Simulation summary

NbMnFeSn (F-43m, cubic)
functional: DFT-r2SCAN
Fe–Sn nearest-neighbor distance: 2.72 Å
Mn–Sn nearest-neighbor distance: 2.72 Å
Nb–Mn nearest-neighbor distance: 2.72 Å

C21H18O (P-1)
functional: r2SCAN+rVV10
C–H nearest-neighbor distance: 1.08 Å
C–O nearest-neighbor distance: 1.22 Å
dNN(C–C): 1.39 Å

GdHBrF (R-3m, rhombohedral)
functional: r2SCAN+rVV10
Gd–H nearest-neighbor distance: 2.22 Å
Gd–F nearest-neighbor distance: 2.37 Å
Gd–Br nearest-neighbor distance: 2.96 Å

Cs₂K₁₂Se₇ (P-6, hexagonal)
functional: r2SCAN+rVV10
K–Se nearest-neighbor distance: 3.15 Å
Cs–Se nearest-neighbor distance: 3.97 Å

SrCu2GeS4 (I-42m)
functional: DFT-r2SCAN
Ge–S nearest-neighbor distance: 2.22 Å
Cu–S nearest-neighbor distance: 2.38 Å
Sr–S nearest-neighbor distance: 2.96 Å

Zr7In3 (C2/m)
functional: DFT-r2SCAN
Zr–In nearest-neighbor distance: 3.09 Å
dNN(Zr–Zr): 3.10 Å

Rb₂BeAsH (P2₁/m, monoclinic)
functional: r2SCAN+rVV10
Be–H nearest-neighbor distance: 1.48 Å
Be–As nearest-neighbor distance: 2.22 Å
Rb–H nearest-neighbor distance: 2.90 Å

LaPdAl₄Ge₂ (R-3m, rhombohedral)
functional: DFT-r2SCAN
Pd–Al nearest-neighbor distance: 2.52 Å
Al–Ge nearest-neighbor distance: 2.59 Å
La–Ge nearest-neighbor distance: 3.09 Å

Pd4AgAu2 (P1)
functional: DFT-r2SCAN
Pd–Au nearest-neighbor distance: 2.78 Å
Pd–Ag nearest-neighbor distance: 2.79 Å
dNN(Pd–Pd): 2.79 Å
dNN(Au–Au): 2.82 Å

Na₃Ca₂UTe₆ (C2/m, monoclinic)
functional: r2SCAN+rVV10
U–Te nearest-neighbor distance: 3.00 Å
Ca–Te nearest-neighbor distance: 3.15 Å
Na–Te nearest-neighbor distance: 3.18 Å

PdPt₆Cu (Fm-3m, cubic)
functional: DFT-r2SCAN
Pd–Pt nearest-neighbor distance: 2.76 Å
Pt–Cu nearest-neighbor distance: 2.76 Å

RaCl₂ (Fm-3m, cubic)
functional: r2SCAN+rVV10
Ra–Cl nearest-neighbor distance: 3.24 Å

CaPtAl₂ (R3m, rhombohedral)
functional: DFT-r2SCAN
Pt–Al nearest-neighbor distance: 2.51 Å
Ca–Pt nearest-neighbor distance: 2.95 Å

C5H7N3O3 (P21/c)
functional: r2SCAN+rVV10
C–H nearest-neighbor distance: 1.08 Å
O–N nearest-neighbor distance: 1.23 Å
C–N nearest-neighbor distance: 1.31 Å
C–O nearest-neighbor distance: 1.32 Å

LiCuCrF₆ (C2/c, monoclinic)
functional: r2SCAN+U
Cr–F nearest-neighbor distance: 1.88 Å
Li–F nearest-neighbor distance: 1.90 Å
Cu–F nearest-neighbor distance: 1.94 Å

Cs₂At₂Cl₅ (C2/m, monoclinic)
functional: r2SCAN+rVV10
At–Cl nearest-neighbor distance: 2.60 Å
Cs–Cl nearest-neighbor distance: 3.51 Å

Ag₂HfF₇ (C2/c, monoclinic)
functional: DFT-r2SCAN
Hf–F nearest-neighbor distance: 2.04 Å
Ag–F nearest-neighbor distance: 2.16 Å

KCaCd₂F₈ (Pmmm, orthorhombic)
functional: DFT-r2SCAN
dNN(F–F): 1.91 Å
Cd–F nearest-neighbor distance: 2.30 Å
Ca–F nearest-neighbor distance: 2.32 Å
K–F nearest-neighbor distance: 2.60 Å

TlCrO₄Br (C2/m, monoclinic)
functional: DFT-r2SCAN
Cr–O nearest-neighbor distance: 1.63 Å
Tl–O nearest-neighbor distance: 2.22 Å
Tl–Br nearest-neighbor distance: 2.70 Å

TiV₂Ru₃ (P4/mmm, tetragonal)
functional: DFT-r2SCAN
V–Ru nearest-neighbor distance: 2.60 Å
Ti–Ru nearest-neighbor distance: 2.63 Å

LaAs₂P₃ (P2₁/m, monoclinic)
functional: DFT-r2SCAN
dNN(P–P): 2.22 Å
As–P nearest-neighbor distance: 2.30 Å
La–P nearest-neighbor distance: 3.01 Å

Cr₂Co₃Zn (P4/mmm, tetragonal)
functional: DFT-r2SCAN
Cr–Co nearest-neighbor distance: 2.39 Å
Co–Zn nearest-neighbor distance: 2.53 Å

NaSr3Cl7 (Cmcm)
functional: r2SCAN+rVV10
Na–Cl nearest-neighbor distance: 2.68 Å
Sr–Cl nearest-neighbor distance: 2.89 Å

Sc₂Pd₆B (R-3m, rhombohedral)
functional: DFT-r2SCAN
Pd–B nearest-neighbor distance: 2.09 Å
Sc–Pd nearest-neighbor distance: 2.83 Å

K2Ge3Br8 (C2/m)
functional: r2SCAN+rVV10
Ge–Br nearest-neighbor distance: 2.69 Å
K–Br nearest-neighbor distance: 3.22 Å

Y₆PtIn₂ (P-62m, hexagonal)
functional: DFT-r2SCAN
Y–Pt nearest-neighbor distance: 2.88 Å
Y–In nearest-neighbor distance: 3.29 Å

K6TcP4 (P63mc)
functional: r2SCAN+rVV10
Tc–P nearest-neighbor distance: 2.27 Å
K–P nearest-neighbor distance: 3.22 Å

Mg₂InSn₃ (P4/mmm, tetragonal)
functional: DFT-r2SCAN
Mg–Sn nearest-neighbor distance: 3.16 Å
dNN(In–In): 3.26 Å

RaSr2As2 (P-3m1)
functional: r2SCAN+rVV10
Sr–As nearest-neighbor distance: 3.09 Å
Ra–As nearest-neighbor distance: 3.60 Å

CsSr₂Cr₂F₁₁ (I4/mmm, tetragonal)
functional: r2SCAN+U
Cr–F nearest-neighbor distance: 1.88 Å
Sr–F nearest-neighbor distance: 2.64 Å
Cs–F nearest-neighbor distance: 3.05 Å

ScAu₃Zn₂ (P-3m1, trigonal)
functional: DFT-r2SCAN
Au–Zn nearest-neighbor distance: 2.60 Å
Sc–Au nearest-neighbor distance: 2.81 Å

LaHfCo₁₀ (Pmmm, orthorhombic)
functional: DFT-r2SCAN
dNN(Co–Co): 2.35 Å
Hf–Co nearest-neighbor distance: 2.61 Å
La–Co nearest-neighbor distance: 2.95 Å